Formula & System & Method & Remark & ⁶⁷Zn quadrupole coupling C_Q (eQV_zz/h) [MHz] \\
\hline
amorphous Ga-Zn oxide (Ga:Zn = 1:5) & Zn atom (bonded to 4 O; 2.88 Å from the defect) at interstitial H (charge +1; as a hydroxyl; nearest metals Zn at 2.4 Å, Zn at 2.5 Å, Zn at 2.5 Å, Zn at 2.6 Å and Zn at 2.6 Å) & HSE06 on r2SCAN geometries & such values missed their lab check; a learned potential made the glass & 15.3 \\
amorphous oxide of In and Zn in the atomic ratio 1:3 & Zn atom (bonded to 4 O at 1.91 to 2.06 Å), quenched sample no. 5, free of defects & r2SCAN with semicore states & such values missed their lab check; a learned potential made the glass & 30.0 \\
amorphous oxide of In and Zn in the atomic ratio 1:5 & Zn atom (bonded to 4 O; 2.02 Å from the defect) at an O vacancy holding one H (charge +1; as H on metal; the missing O was bonded to 2 In and 2 Zn; nearest metals Zn at 2.0 Å, Zn at 2.0 Å, In at 2.2 Å, In at 2.9 Å and Zn at 3.2 Å) & HSE06 on r2SCAN geometries & such values missed their lab check; a learned potential made the glass & 32.1 \\
amorphous oxide of Ga and Zn in the atomic ratio 1:2 & Zn atom (bonded to 4 O; 3.50 Å from the defect) at an O vacancy (charge +2; the missing O was bonded to 1 Ga and 3 Zn; nearest metals Zn at 2.1 Å, Ga at 2.3 Å, Zn at 2.5 Å, Zn at 2.7 Å and Zn at 2.9 Å) & HSE06 on r2SCAN geometries & such values missed their lab check; a learned potential made the glass; includes a lasting rearrangement of the glass & 17.0 \\